{"compound": "Au₆In₂Sb", "space_group": "P3̄m1", "method": "r2SCAN", "average Bader volume of Au [Å3]": 22.2, "average Bader volume of In [Å3]": 17.3, "average Bader volume of Sb [Å3]": 20.4}
{"compound": "Y5Fe2Cu", "space_group": "I4/mcm", "method": "r2SCAN", "average Bader volume of Y [Å3]": 20.3, "average Bader volume of Fe [Å3]": 28.8, "average Bader volume of Cu [Å3]": 36.7}
{"compound": "SiSeS", "space_group": "C2/m", "method": "r²SCAN+rVV10", "average Bader volume of Si [Å3]": 7.0, "average Bader volume of Se [Å3]": 37.5, "average Bader volume of S [Å3]": 34.4}
{"compound": "C₁₆H₂₄Cl₆N₂Pt", "space_group": "P1̄", "method": "r²SCAN+rVV10", "average Bader volume of N [Å3]": 13.2, "average Bader volume of H [Å3]": 6.1, "average Bader volume of Pt [Å3]": 14.2, "average Bader volume of C [Å3]": 10.1, "average Bader volume of Cl [Å3]": 29.2}
{"compound": "BaIr2P2", "space_group": "C2/c", "method": "r2SCAN", "average Bader volume of Ba [Å3]": 25.1, "average Bader volume of Ir [Å3]": 21.2, "average Bader volume of P [Å3]": 16.2}
{"compound": "K5Ce2(SO4)6·H2O", "space_group": "Cc", "method": "r²SCAN+U", "average Bader volume of K [Å3]": 19.3, "average Bader volume of Ce [Å3]": 15.8, "average Bader volume of H [Å3]": 2.1, "average Bader volume of S [Å3]": 3.5, "average Bader volume of O [Å3]": 15.9}
{"compound": "Mg₂Pd₈Bi", "space_group": "Immm", "method": "r2SCAN", "average Bader volume of Mg [Å3]": 5.5, "average Bader volume of Pd [Å3]": 19.3, "average Bader volume of Bi [Å3]": 18.2}
{"compound": "Tl3Cu2NiBr9", "space_group": "P-3m1", "method": "r²SCAN+U+rVV10", "average Bader volume of Tl [Å3]": 30.2, "average Bader volume of Cu [Å3]": 11.4, "average Bader volume of Ni [Å3]": 10.8, "average Bader volume of Br [Å3]": 29.7}
{"compound": "Zr₄Co₂AsP", "space_group": "Pm", "method": "r2SCAN", "average Bader volume of Zr [Å3]": 14.7, "average Bader volume of Co [Å3]": 18.1, "average Bader volume of As [Å3]": 22.1, "average Bader volume of P [Å3]": 20.6}
{"compound": "Na₄LiPa₃S₈", "space_group": "R3̄m", "method": "r2SCAN", "average Bader volume of Na [Å3]": 9.3, "average Bader volume of Li [Å3]": 4.1, "average Bader volume of Pa [Å3]": 20.3, "average Bader volume of S [Å3]": 32.9}
{"compound": "Sc2NbNi9", "space_group": "P4/mmm", "method": "r2SCAN", "average Bader volume of Sc [Å3]": 9.3, "average Bader volume of Nb [Å3]": 12.1, "average Bader volume of Ni [Å3]": 12.9}
{"compound": "ZnSnBiSb", "space_group": "R3m", "method": "r²SCAN+rVV10", "average Bader volume of Zn [Å3]": 20.1, "average Bader volume of Sn [Å3]": 32.0, "average Bader volume of Bi [Å3]": 39.4, "average Bader volume of Sb [Å3]": 38.4}
{"compound": "Ho₅Zr₃Ni₁₆As₁₂", "space_group": "P6̄2m", "method": "r2SCAN", "average Bader volume of Ho [Å3]": 15.4, "average Bader volume of Zr [Å3]": 13.0, "average Bader volume of Ni [Å3]": 12.8, "average Bader volume of As [Å3]": 18.3}
{"compound": "Ba2Sr2Au", "space_group": "P4/mmm", "method": "r2SCAN", "average Bader volume of Ba [Å3]": 54.1, "average Bader volume of Sr [Å3]": 43.7, "average Bader volume of Au [Å3]": 61.2}
{"compound": "MgCuGe", "space_group": "I4/mmm", "method": "r2SCAN", "average Bader volume of Mg [Å3]": 6.4, "average Bader volume of Cu [Å3]": 15.3, "average Bader volume of Ge [Å3]": 27.6}
{"compound": "SrAu₅Ge₂", "space_group": "Immm", "method": "r2SCAN", "average Bader volume of Sr [Å3]": 19.2, "average Bader volume of Au [Å3]": 22.6, "average Bader volume of Ge [Å3]": 16.5}
{"compound": "Ga₂Sn₂Bi", "space_group": "P4/mbm", "method": "r²SCAN+rVV10", "average Bader volume of Ga [Å3]": 20.3, "average Bader volume of Sn [Å3]": 25.5, "average Bader volume of Bi [Å3]": 31.2}
{"compound": "Ca₄RhPd₃", "space_group": "P4/mmm", "method": "r2SCAN", "average Bader volume of Ca [Å3]": 13.2, "average Bader volume of Rh [Å3]": 29.3, "average Bader volume of Pd [Å3]": 28.5}
{"compound": "Ta₃O₂", "space_group": "Aem2", "method": "r2SCAN", "average Bader volume of Ta [Å3]": 15.1, "average Bader volume of O [Å3]": 12.9}
{"compound": "barium hexachloroplatinate(IV)", "space_group": "R3̄m", "method": "r²SCAN+rVV10", "average Bader volume of Ba [Å3]": 26.6, "average Bader volume of Pt [Å3]": 14.2, "average Bader volume of Cl [Å3]": 26.9}
{"compound": "Sc3InS6", "space_group": "R3", "method": "r2SCAN", "average Bader volume of Sc [Å3]": 10.2, "average Bader volume of In [Å3]": 15.5, "average Bader volume of S [Å3]": 28.1}
{"compound": "Li4BiMnO6", "space_group": "C2", "method": "r²SCAN+U", "average Bader volume of Li [Å3]": 3.1, "average Bader volume of Bi [Å3]": 12.1, "average Bader volume of Mn [Å3]": 7.7, "average Bader volume of O [Å3]": 14.2}
{"compound": "KTlPbS₂", "space_group": "C2/m", "method": "r²SCAN+rVV10", "average Bader volume of K [Å3]": 20.2, "average Bader volume of Tl [Å3]": 37.4, "average Bader volume of Pb [Å3]": 32.9, "average Bader volume of S [Å3]": 31.8}
{"compound": "Rb₃NaCe₃Se₈", "space_group": "R3̄m", "method": "r²SCAN+rVV10", "average Bader volume of Rb [Å3]": 29.7, "average Bader volume of Na [Å3]": 9.6, "average Bader volume of Ce [Å3]": 19.8, "average Bader volume of Se [Å3]": 40.5}
{"compound": "AgP₂Se₆", "space_group": "C2/c", "method": "r²SCAN+rVV10", "average Bader volume of Ag [Å3]": 21.6, "average Bader volume of P [Å3]": 15.3, "average Bader volume of Se [Å3]": 29.4}
{"compound": "K₆Au₂ICl₃", "space_group": "C2/m", "method": "r²SCAN+rVV10", "average Bader volume of K [Å3]": 21.8, "average Bader volume of Au [Å3]": 50.2, "average Bader volume of I [Å3]": 56.2, "average Bader volume of Cl [Å3]": 40.3}
{"compound": "Cu₂Au₃Zn", "space_group": "Cmmm", "method": "r2SCAN", "average Bader volume of Cu [Å3]": 11.0, "average Bader volume of Au [Å3]": 18.7, "average Bader volume of Zn [Å3]": 10.9}
{"compound": "CaSn(PO4)2", "space_group": "P-3", "method": "r2SCAN", "average Bader volume of Ca [Å3]": 13.2, "average Bader volume of Sn [Å3]": 9.4, "average Bader volume of P [Å3]": 2.7, "average Bader volume of O [Å3]": 14.7}
{"compound": "C₈H₁₄CaCl₂N₆O₄", "space_group": "P1̄", "method": "r²SCAN+rVV10", "average Bader volume of Ca [Å3]": 12.2, "average Bader volume of C [Å3]": 7.9, "average Bader volume of O [Å3]": 18.3, "average Bader volume of N [Å3]": 15.7, "average Bader volume of H [Å3]": 3.6, "average Bader volume of Cl [Å3]": 34.7}
{"compound": "Ho2Co3Ga9", "space_group": "Cmcm", "method": "r2SCAN", "average Bader volume of Ho [Å3]": 15.5, "average Bader volume of Co [Å3]": 14.1, "average Bader volume of Ga [Å3]": 15.6}
{"compound": "C16H13NO2", "space_group": "P-1", "method": "r²SCAN+rVV10", "average Bader volume of C [Å3]": 9.9, "average Bader volume of H [Å3]": 6.3, "average Bader volume of O [Å3]": 16.6, "average Bader volume of N [Å3]": 10.1}
{"compound": "C₈H₁₆N₂S₄", "space_group": "P2₁/c", "method": "r²SCAN+rVV10", "average Bader volume of C [Å3]": 8.9, "average Bader volume of H [Å3]": 6.2, "average Bader volume of N [Å3]": 10.6, "average Bader volume of S [Å3]": 26.5}